{"compound": "bare Ir(100)", "system": "recoil ejection of Ir from the surface, kick along the outward normal to the Ir atom, which has 8 Ir-Ir bonds to the surface and is outermost, 1.18 nm² cell at 0 K", "method": "r2SCAN", "mean length of its Ir-Ir bonds to the surface (before the kick) [Å]": 2.68, "Bader charge of the kicked Ir (before the kick) [e]": -0.06, "mean Bader charge of the Ir bonded to it (before the kick) [e]": 0.01}